| compound | symmetry | system | theory | remark | result | experimental value |
|---|---|---|---|---|---|---|
| Ge3Si3N8 | Pm | +2% uniaxial strain along [001] | PBE | - | atomic volume 11.7 Å³/atom | - |
| ordered Ga0.5Al0.5P | R3m | with the lattice vectors of InAlP2 | PET-OMat-S (machine-learned potential) | without LO-TO splitting | highest-frequency Γ mode without LO–TO splitting 368 cm^-1 | - |
| ordered Mg0.5Zn0.5Se | R-3m | - | vdW-DF-cx | - | elastic stiffness coefficient c33 132.0 GPa; elastic stiffness coefficient c44 33.68 GPa | - |
| cubic perovskite SnKI3 | - | - | PBEsol | - | atomic volume 46.2 Å³/atom | - |
| BiCuNa2 | Fm-3m | external pressure of 8 GPa | revPBE | - | electronic density of states near the Fermi level (within about 0.2 eV) 0.390 states/eV per atom; ⟨vF⟩ 6.425 10⁵ m/s | - |
| Al2GaP3 | P3m1 | - | LDA | - | lowest zone-center optical phonon frequency (negative if imaginary) 80.99 cm^-1 | - |
| AlCoNa2F7 | Imma | - | r2SCAN | - | largest atomic spin magnetic moment 2.770 μB | AlCoNa2F7 (phase not stated): ordered moment 1.9 μB (for Co, 1.6 K, neutron diffraction) |
| ordered Ba0.5Sr0.5O2 | I422 | - | PBEsol | - | orientationally averaged effective hole mass (harmonic average) 1.222 m_e | - |